Sc4Sn2C (I4/mmm) / DFT (r2SCAN) / bulk elastic modulus 84 GPa
orthorhombic Hf4GaSi3 (#25) / DFT (r2SCAN) / NN Si–Si separation 2.43 Å / NN Ga–Si separation 2.45 Å / NN Hf–Si separation 2.69 Å
orthorhombic CsHgAlF6 (#74) / DFT (r2SCAN) / effective hole mass parallel to a 1.3 m0 / hole effective mass along the b axis 50 m0
trigonal MgCd2As2 (#164) / hybrid DFT (HSE06) / calculated E_g (direct) 0.55 eV / calculated band gap with SOC 0.43 eV
B-Nb2O5 (C2/c) / DFT (r2SCAN) / Nb 4d PDOS per atom integrated over occupied states 2.5 / normalized first moment of the occupied Nb 4d projected density of states about the VBM -3.57 eV / O 2p PDOS per atom integrated over occupied states 4.8 / normalized first moment of the occupied O 2p projected density of states about the VBM -2.31 eV
monoclinic Zr2ZnGe (#11) / DFT (r2SCAN) / bare conduction-electron plasma energy E_p 3.79 eV / minimum unscreened plasma energy over polarizations 2.42 eV / lowest plasmon energy 16.28 eV / solar absorptivity of the opaque material 51 % / VLT (10 nm film) 31 % / width of the hyperbolic region 0.00 eV
triclinic Ag4B9Se9 (#2) / DFT (r2SCAN) / E_f -0.22 eV per atom
hexagonal SmCuPb (#194) / DFT (r2SCAN) / E_f -0.49 eV per atom